* orthorhombic ZnAl$_{2}$Se$_{4}$ (zinc aluminum selenide) in Pmm2: HSEsol E$_{form}$ -0.93 eV atom⁻¹